Simulation summary

Hf2ZrTiPt4S16 (C2/m) by PET-OMat-S+D3(BJ) (machine-learned potential) (remark: doubtful: the cell and its end members may not have kept one structure) → energy of mixing from HfZrPt2S8 and HfTiPt2S8 in the P2/m structure -0.388 meV/atom